Crystal & Symmetry & Case & Functional & Remark & Result \\
\hline
RhCo & P-6m2 & neutral N interstitial defect, supercell of 36 atoms & DFT-PBE & doubtful & net spin magnetisation per cell 43.1 μB \\
WIrO4 & Cmmm & (100) surface, 9.9 Å film & DFT-PBE & - & mean density of states in a window of roughly ±0.2 eV centred on E_F 0.622 states/eV per atom \\
InGa2Al3N6 & P1 & neutral Ga vacancy (site 1 of 2), 24-atom cell & DFT-PBEsol & doubtful: the cell isn't fully relaxed & net spin magnetisation per cell 2.984 μB; largest local magnetic moment (spin contribution) 0.464 μB \\
Si2CN4 (100) & Aea2 & thickness t = 5.5 Å & PBE+D3 & - & E_vac − E_CBM 3.0 eV \\
SrCeO3 & P3m1 & neutral vacant Sr site, relative to the pure elements, supercell of 45 atoms & SevenNet-l3i5 (machine-learned potential) & - & defect formation enthalpy ΔH_f 7.5 eV \\
Mg4SSe3 (11-20) & P-6m2 & thickness t = 11.1 Å & DFT-PBEsol & - & surface energy per unit area 0.5 J/m^2 \\
HfSiC2 & R3m & neutral antisite Si on the C sublattice (next to 3 Hf and 1 Si), supercell of 28 atoms & DFT-PBEsol & doubtful: a label or description may not fit the structure that was computed & calculated highest occupied to lowest unoccupied eigenvalue gap 0.000 eV \\
ZrPtSi2 (010) & Pmc21 & thickness t = 20.8 Å & DFT (r2SCAN) & doubtful: it includes the strain energy of another functional's geometry & surface energy per unit area 2.4 J/m^2 \\
PdNi3Si4 & Pm & Fe on the Ni site (site 3 of 3), 1 out of 12 & DFT-PBEsol & - & unit-cell parameter a 5.258 angstrom; cell length b 3.302 angstrom; lattice parameter c 5.758 angstrom; average distance from the impurity site to the 10 nearest atoms 2.487 angstrom; volumetric strain based on volume per atom -0.133 % \\
BiSbS3 & - & sheet & RPBE & - & E_vac − E_CBM 4.9 eV \\
Co3Fe & Pm-3m & - & LDA (VWN) & - & magnetic moment 1.7 μ_B/atom \\
Cd3STe2 (100) & I-4m2 & thickness t = 6.8 Å & DFT (LDA) & - & ionization potential (IP) 5.5 eV \\